First-principles data

Q: What does rev-vdW-DF2 give for the band of the Si-O stretch of OH bonded to Hf and Si (one mode per cell) at the reacting site before the step O-HfCl3* + H2O → O-HfCl2(OH)* + HCl (earlier: HfCl4 binds at O-H and loses Cl as HCl) on (101)-oriented alpha-cristobalite SiO2 with 4.9 Q3 Si-OH surface sites per nm² (cell area 1.6 nm²) (remark: such values missed their lab check in r2SCAN+rVV10; less sure, as it couples to atoms that were held)?
A: The harmonic wavenumber is 799 cm-1.